Calculated properties

Formula & Symmetry & Case & Functional & Remark & Ti-rich equilibrium activation enthalpy of interstitial diffusion, with its most stable site as the zero of energy [eV] & Si-rich equilibrium activation enthalpy of interstitial diffusion, with its most stable site as the zero of energy [eV] \\
\hline
titanium silicide (TiSi) & Pnma & Li solute, rich limits from the elemental reference phases or the onset of spontaneous vacancy formation, neglecting secondary compound phases & PBEsol on r²SCAN geometries & not checked against measurements & 3.73 & 3.90 \\